Simulation summary

According to harmonic transition-state theory on r2SCAN+rVV10//rev-vdW-DF2, the dissociation of adsorbed N2H4 into adsorbed NH2NH and H on CH2CHCH2-precovered Mo(110) (2.7 CH2CHCH2 per nm²) (A = 1.12 nm²) (remark: the same calculation in rev-vdW-DF2 missed its lab check on clean surfaces' barriers; any barrier to entering the layer is left out) has a log10 γ (reaction probability per gas-phase collision with the surface, no blocking by the layer, 300 °C) of 0.0.
According to DFT-r2SCAN, an In atom (bonded to 5 O; 2.50 Å from the defect) at interstitial H (charge +1; as a hydroxyl; nearest metals In at 2.5 Å, Ga at 2.7 Å, In at 2.7 Å, In at 2.9 Å and Ga at 2.9 Å) in amorphous In-Ga-Zn oxide (In:Ga:Zn = 2:1:2) (remark: not checked against measurements; a learned potential made the glass; without the cell's charged background, about 0.2 eV higher per unit of positive charge; with the core hole its sign may differ) has an In 1s BE shift (initial state only) vs. mean In BE of the defect-free film of 0.45 eV and a defect-induced initial-state shift in the In 1s binding energy of the same atom of 0.18 eV.
At the LC-ωPBE-D3(BJ)/SMD//B3LYP-D4 level, the aqueous cleavage of the Si-C bond of Si(OH)F2-CH2SiH3 (a cluster model of SiC or SiCO) by OH⁻ (3 further explicit waters, etchant at 1 mol/L, associative path) (remark: this method missed its lab check; the change with temperature is unreliable) shows a base-10 logarithm of the per-bond Eyring rate in s⁻¹ at 80 °C and an etchant concentration of 1 mol L⁻¹ of -7.4.
According to harmonic transition-state theory on optB88-vdW//rev-vdW-DF2, MoO2Br2(a) → MoO2Br(a) + Br(a) on Si-terminated t-MoSi2(112) predosed to a coverage of 12.1 O atoms/nm² (A = 1.24 nm²) (remark: the same calculation in rev-vdW-DF2 missed its lab check on clean surfaces' barriers; the surface itself rearranges; the layer rearranges into a higher form than its reference, and a lower one may exist; it may split as it lands; the layer has a lower arrangement that the search missed; may include a further rebuilding of the surface) has a log₁₀ of the forward rate constant kf (s⁻¹) at 200 °C of -12.7, a log₁₀ of the forward rate constant kf (s⁻¹) at 300 °C of -8.7 and a log₁₀ of the forward rate constant kf (s⁻¹) at 400 °C of -5.9.
At the DFT-r2SCAN level, polar orthorhombic (Pca21) HfO2 with uncompensated vacancies on 3.12% of the O sites ((001) film at 0% biaxial strain, Hf32O62 cell) (remark: not checked against measurements) shows a mean static dielectric constant at fixed strain of 21.8, an out-of-plane static relative permittivity of the film, strain-clamped of 22.1, a direction-averaged optical permittivity of 5.05, a static dielectric constant along the long a axis at fixed strain of 19.6, an ε22^S (static) of 23.8 and an ε33^S (static, polar axis c) of 22.1.
At the optB88-vdW//rev-vdW-DF2 level, SiHN(CH3)2* dissociation to N(CH3)2* and SiH* on the silicon-terminated (021) surface of C49-phase TiSi2 (a < c < b setting) (remark: not checked against measurements) shows a ΔE_rxn (species adsorbed separately) of -0.40 eV.
According to r2SCAN+rVV10, the band of the umbrella of CH3 bonded to N (4 modes per cell) at the reacting site after the step O-H* + HfCp(NMe2)3 → O-Hf(C5H5)(NMe2)2* + HNMe2 on α-cristobalite SiO2(101) surface with 4.9 single silanol groups per nm² (simulation cell of 1.6 nm²) (remark: such values missed their lab check in r2SCAN+rVV10; the product may have lower forms) has a lowest harmonic normal-mode frequency within the band of 1426 cm⁻¹ and a harmonic wavenumber of the highest mode in the band of 1459 cm⁻¹.
According to ωB97M-V/SMD//B3LYP-D4 with 12 explicit outer waters, the aqueous half-reaction [WO2(OH)2(H2O)2] + H⁺ + e⁻ ⇌ [WO(OH)3(H2O)2] (remark: the method's mean absolute error on like measurements is 0.19 V) has a standard electrode potential relative to the standard hydrogen electrode (SHE) of -0.35 V.
According to RPBE//rev-vdW-DF2, CH3CCHC(CH3)O/Al3Sc(111) with mixed Al/Sc termination (remark: the same calculation in rev-vdW-DF2 missed its lab check) has a formation energy taking CH4(g), H2O(g) and H2(g) as reference states of 5.42 eV.
At the DD-PBE0 on HSE06 geometries level, interstitial C in 3C-silicon carbide (F-43m, #216) (3C polytype, charge state 0, S = 1, approximately D2d symmetry) (remark: such values missed their lab check; not corrected for spin contamination) shows a spin-spin contribution to the zero-field splitting D of 2308 MHz and a magnitude of the zero-field splitting parameter E (spin-spin contribution only) of 0.00 MHz.
At the harmonic transition-state theory on r2SCAN+rVV10//rev-vdW-DF2 level, the reaction O2* → 2 O* on Si-terminated TaSi2(10-12) (remark: the same calculation in rev-vdW-DF2 missed its lab check on barriers; the surface itself rearranges; it probably has a faster way to split; no saddle, as the path falls straight to the products; a reactant or product has no intact minimum) shows a 300 °C reverse rate constant per site at unit coverages, log10(k/s⁻¹) of -32.5.
At the CCSD(T)//ωB97X-D3(BJ) level, gaseous Fe(CO)4 (name: tetracarbonyliron) (remark: a ground state's spin is unsure) shows an adiabatic IE of 7.44 eV.